[PBEsol at r2SCAN's lattice] zinc-blende SiGe (space group F-43m), B on Ge's site next to a vacancy of Si, an ordered alloy, charge 0, C3v symmetry, local vibrational mode: the 2nd highest of 3, in a phonon gap (remark: its lab check passed, but had no case like this; may depend on the cell's size and k-points): harmonic vibrational wavenumber = 269 1/cm
[harmonic transition-state theory on rev-vdW-DF2] the reaction SiHBr* → SiH* + Br* on Si-terminated Mo5Si3(110) (remark: this method missed its lab check on barriers): log10 k_fwd (s⁻¹) at 200 °C = 7.0, log10 k_fwd (s⁻¹) at 300 °C = 8.0, log10 k_fwd (s⁻¹) at 400 °C = 8.7, log10 of the reverse rate coefficient in s⁻¹ per surface site at 300 °C, for unit coverages of the reacting species = 3.8
[TASK] Ga vacancy (V_Ga) near the heterojunction of pseudomorphic Al0.5Ga0.5N with GaN(0001), 3.5 Å inside Al0.5Ga0.5N, measured from interface 2 with the N-polar (000-1) face of GaN, bonded to 4 N (remark: one site in one model; a metastable level in HSE06; the defect moves or rebonds away from this site; the same calculation in HSE06 missed its lab check): +3/+2 trap level above the GaN valence band edge = 0.26 eV
[r²SCAN] cubic indium(III) phosphide (space group #216), (P_In + P_In) complex, charge 0, C1 symmetry, local vibrational mode: the 7th highest of 15 found about its light atoms, mostly of atoms other than the defect's P and P, in a phonon gap (remark: its lab check passed, but had no case like this; further local modes may be missing): harmonic vibrational wavenumber = 275 1/cm